Computed values

LaCsSeTe (space group R3m) by BLYP → hole effective mass m_h* harmonically averaged over directions 0.665 m_e, VRH shear modulus G 13.86 GPa, Young's modulus E in the Hill approximation 34.84 GPa, elastic constant C11 45.72 GPa, elastic constant C12 14.01 GPa